Computed values

Calculations on a native O interstitial (O_{i}) in tetragonal lead monoxide (in the growth that favours it most) with r2SCAN+rVV10 with HSE06 band edges (remark: further charges may be stable) yield a formation energy with Fermi level in mid gap of 0.87 eV. Calculations on a Se-site vacancy neighboring substitutional Cl on the Se site (VSe–ClSe) in sphalerite zinc(II) selenide with HSE (remark: the host may rearrange around Cl_Se–v_Se(0); the host may rearrange around Cl_Se–v_Se(-1)) yield a metastable transition level above valence band (0/-1) of 1.99 eV and a metastable transition level below conduction band (0/-1) of 0.42 eV. With r²SCAN, we obtain for the (103) surface of LaOs2Si2 [I4/mmm] (ending in Os over Si) a work function of 4.05 eV. Calculations on N on O's site in V2O5 [Pnma] (site 4c at 0.07 0.25 0.54) with r2SCAN+rVV10 with HSE06 band edges (remark: further charges may be stable) yield an emission width at 300 K (hole capture at charge -1) of 0.57 eV.